{"formula": "Σ17(530) grain boundary in Mo with vacancies at both the loose site and the tight site", "xc": "r²SCAN (on a learned potential's structure, mesh ang: 32)", "GB segregation energy E_seg per defect [eV]": -2.16, "grain boundary energy [J/m2]": 3.101}
{"formula": "Σ3(111) grain boundary in Cu with substitutional O at the tight site (7-fold supercell)", "xc": "HSE06 (on a learned potential's structure, coarse mesh)", "GB segregation energy E_seg per defect [eV]": 0.13, "grain boundary energy [J/m2]": 0.0600}
{"formula": "a Σ13(134) grain boundary in Mo with O in hole 3 and C for its roomy atom and its tight atom taken out", "xc": "PET-MAD (a learned potential, grain ang: 13, relaxed ang: 9)", "GB segregation energy E_seg per defect [eV]": -1.40, "grain boundary energy [J/m2]": 0.75, "excess volume [angstrom]": 1.14}
{"formula": "(112̄2) GB in Ru with O inserted in interstice 2", "xc": "PET-MAD (a learned potential)", "GB segregation energy E_seg per defect [eV]": -0.2, "excess volume [angstrom]": 0.434}